First-principles data

| crystal | symmetry | case | functional | V/N [Å³ per atom] |
|---|---|---|---|---|
| In4GeSb2S | No. 121 | - | MS1 | 31.6 |
| MoPtO4 | No. 109 | - | MACE-MPA-0 (machine-learned potential) | 11.7 |
| Y2GeS | No. 166 | - | DFT-LDA | 21.7 |
| MgAgZn2 | I4/mmm | - | optB86b-vdW | 16.2 |
| HfSnS2Te2 | P3m1 | - | r²SCAN+D3(BJ)+SOC | 27.2 |
| Ta6O | No. 12 | - | r²SCAN+SOC | 16.3 |
| FeB-type titanium monosilicide | - | (001) biaxial strain, ε = +1% | optB86b-vdW | 15.0 |
| CaAuO2 | No. 12 | - | MACE-MPA-0 (machine-learned potential) | 14.5 |
| BaPO3 | No. 160 | - | GGA-PBEsol | 24.8 |
| Cd3ZnS4 | P-43m | at 3 GPa | Stillinger-Weber (force field) | 22.5 |
| Ta4CuAg3Al4 | No. 10 | - | r2SCAN meta-GGA | 15.8 |
| CrIn4 | Im-3m | - | HISS | 23.0 |
| YZrSb2 | No. 166 | - | r2SCAN meta-GGA | 27.1 |
| SrMg2H6 | No. 123 | under 4 GPa | MS2 | 11.7 |
| MgScNO | P4/mmm | - | r²SCAN+rVV10 | 10.5 |
| ordered In0.5Al0.5P | No. 115 | under 0.5 GPa | MS0 | 22.9 |
| Ba2LaTaO6 | No. 148 | (10-10) biaxial strain, ε = +2.4% | r2SCAN meta-GGA | 16.5 |
| IrPdO2 | R-3m | - | HSE06 hybrid DFT | 12.4 |
| W3Ru | No. 71 | - | PET-MAD-S 1.6 (machine-learned potential) | 15.4 |
| PdAl | No. 166 | - | vdW-DF2 | 15.5 |
| MoN2 (molybdenum dinitride) | No. 227 | - | HSE06 hybrid DFT | 24.9 |
| MgRh2NiC | P4/mmm | -2.4% biaxial strain in the (110) plane | GGA-PBEsol | 11.8 |
| Ir2CoNiCu2Al6 | No. 107 | - | AM05 | 12.6 |
| Y3ZnIn2Al3 | No. 189 | - | SevenNet-l3i5 (machine-learned potential) | 22.4 |